Computed values

intermetallic CoPd3Ni4 (space group #139) | EAM (force field) (remark: without LO-TO splitting) | highest optical phonon frequency at Γ: 266 cm^-1
Ni3Ag6Sb2 (nickel silver antimonide) (space group #12) | DFT (r2SCAN) (remark: doubtful: it includes the strain energy of another functional's geometry) | formation energy: 0.19 eV/atom